compound & symmetry & case & method & remark & result \\
\hline
Cs$_{2}$AgCuO$_{2}$ & C2/m & - & r2SCAN & - & harmonic average of the effective mass of holes over crystal directions 0.818 m₀ \\
La$_{2}$ScAlO$_{6}$ & P4/mmm & under 3 GPa & PBE & doubtful & harmonic average of the effective mass of holes over crystal directions 0.767 m₀ \\
Hf$_{2}$Zr$_{4}$Ni$_{3}$Pt$_{3}$Ge$_{6}$ & P$\bar{4}$m2 & +2.25% shear deformation between [100] and [001] & PBEsol & - & harmonic average of the effective mass of holes over crystal directions 0.483 m₀; strain energy per atom 2.331 meV atom⁻¹; shear stress σ$_{s}$ 1.864 GPa \\
SiO2 & P6222 & +2.4% biaxial strain in the (10-10) plane, other dimensions held & PBEsol & doubtful & harmonic average of the effective mass of holes over crystal directions 2.745 m₀ \\
Ga$_{4}$Se$_{3}$S & - & sheet, both in-plane lattice constants changed by -1% & PBEsol & doubtful & harmonic average of the effective mass of holes over crystal directions 2.751 m₀ \\
CuHFCl & R3m & biaxial ε$_{∥}$ = +2%, (0001) plane & PBE+D3(BJ) & doubtful & harmonic average of the effective mass of holes over crystal directions 0.876 m₀ \\
LaScNb$_{2}$O$_{8}$ & C2 & - & PBEsol & doubtful & harmonic average of the effective mass of holes over crystal directions 1.714 m₀ \\
Zn$_{5}$STe$_{4}$ & R3m & +2.4% biaxial strain parallel to (0001), zero out-of-plane strain & PBEsol & - & harmonic average of the effective mass of holes over crystal directions 0.189 m₀; strain energy per atom 10.73 meV atom⁻¹; average in-plane stress (tensile positive) 2.736 GPa \\
PbGeO$_{2}$ & P4/nmm & - & vdW-DF-cx & - & harmonic average of the effective mass of holes over crystal directions 0.928 m₀; single-crystal elastic constant C11 85.33 GPa; single-crystal elastic constant C12 85.30 GPa; single-crystal elastic constant C13 17.80 GPa; single-crystal elastic constant C33 32.11 GPa \\
GeSi$_{5}$N$_{8}$ & I$\bar{4}$ & biaxial ε$_{∥}$ = -1%, (110) plane & r2SCAN & doubtful & harmonic average of the effective mass of holes over crystal directions 1.360 m₀ \\
LiInSe2 & Pna21 & -1% biaxial strain in the (010) plane & PBEsol & - & harmonic average of the effective mass of holes over crystal directions 0.473 m₀; strain energy per atom 0.922 meV atom⁻¹; average in-plane stress (tensile positive) -0.518 GPa \\
BaSrHfZrO$_{6}$ & Pmmm & - & r2SCAN & doubtful & harmonic average of the effective mass of holes over crystal directions 1.283 m₀ \\
bulk Janus 3R-MoSSe & - & biaxial ε$_{∥}$ = +2%, (0001) plane & PBE+D3(BJ) & - & harmonic average of the effective mass of holes over crystal directions 0.664 m₀; strain energy per atom 10.60 meV atom⁻¹; average in-plane stress (tensile positive) 4.646 GPa \\
PbSe (lead(II) selenide) & - & sheet, uniaxial strain ε$_{yy}$ = -1%, y in-plane and ⊥ shortest lattice vector & LDA & - & harmonic average of the effective mass of holes over crystal directions 0.111 m₀ \\
realgar (arsenic monosulfide) & P2$_{1}$/c & +5.4% shear deformation between [010] and [001] & rev-vdW-DF2 & - & harmonic average of the effective mass of holes over crystal directions 1.203 m₀; strain energy per atom 3.211 meV atom⁻¹; shear stress σ$_{s}$ 0.774 GPa \\
BaGa$_{2}$HfO$_{6}$ & I$\bar{4}$2m & - & PBEsol & - & harmonic average of the effective mass of holes over crystal directions 1.015 m₀ \\
Pb$_{2}$BiNbO$_{6}$ & Pmm2 & - & mBJ & doubtful & harmonic average of the effective mass of holes over crystal directions 1.459 m₀ \\
Mg$_{4}$ZrN$_{4}$ & P$\bar{4}$3m & biaxial ε$_{∥}$ = +0.5%, (001) plane & TPSS & - & harmonic average of the effective mass of holes over crystal directions 1.226 m₀ \\
PbBe3O4 & P-62c & - & PBEsol & doubtful & harmonic average of the effective mass of holes over crystal directions 2.101 m₀ \\
YGaP$_{2}$ & P3m1 & - & r2SCAN+rVV10 & - & harmonic average of the effective mass of holes over crystal directions 1.322 m₀ \\
tetragonal spinel lithium zinc niobate & - & - & vdW-DF-cx & - & harmonic average of the effective mass of holes over crystal directions 2.551 m₀ \\
Ge$_{2}$Si & I$\bar{4}$m2 & biaxial ε$_{∥}$ = -1%, (110) plane & rev-vdW-DF2 & - & harmonic average of the effective mass of holes over crystal directions 0.096 m₀; strain energy per atom 1.935 meV atom⁻¹; average in-plane stress (tensile positive) -1.388 GPa \\
Mg$_{3}$CdZn$_{4}$O$_{8}$ & Pm & +3% shear deformation between [001] and [010] & r2SCAN+D3(BJ) & - & harmonic average of the effective mass of holes over crystal directions 0.824 m₀ \\
Cu$_{2}$AlGaO$_{4}$ & P$\bar{3}$m1 & - & PBEsol & doubtful & harmonic average of the effective mass of holes over crystal directions 3.965 m₀ \\
SrTiO$_{3}$ (strontium titanium oxide) & Amm2 & - & WC & doubtful & harmonic average of the effective mass of holes over crystal directions 1.203 m₀ \\
Cs$_{2}$LiVS$_{4}$ & Fddd & +1.2% strain applied along the [010] axis & GLLB-SC & - & harmonic average of the effective mass of holes over crystal directions 2.647 m₀ \\
LaLuAl2O6 & P4/mmm & at 10 GPa & PBEsol & doubtful & harmonic average of the effective mass of holes over crystal directions 0.845 m₀ \\
ScGaNb$_{2}$O$_{8}$ & C222 & - & r2SCAN & doubtful & harmonic average of the effective mass of holes over crystal directions 5.844 m₀ \\
Ba$_{2}$TiPbO$_{6}$ & Amm2 & biaxial ε$_{∥}$ = +1.2%, (100) plane & PBEsol & - & harmonic average of the effective mass of holes over crystal directions 1.287 m₀; strain energy per atom 1.799 meV atom⁻¹; average in-plane stress (tensile positive) 1.874 GPa \\
Al3GaP4 & P-43m & -1.6% biaxial strain in the (111) plane & PBE & - & harmonic average of the effective mass of holes over crystal directions 0.322 m₀; strain energy per atom 6.440 meV atom⁻¹; average in-plane stress (tensile positive) -3.184 GPa \\
Cs$_{2}$GeSnBr$_{2}$Cl$_{4}$ & I4/mmm & - & r2SCAN & - & harmonic average of the effective mass of holes over crystal directions 0.079 m₀ \\
LaScAl$_{2}$O$_{6}$ & R32 & - & r2SCAN & - & harmonic average of the effective mass of holes over crystal directions 1.000 m₀ \\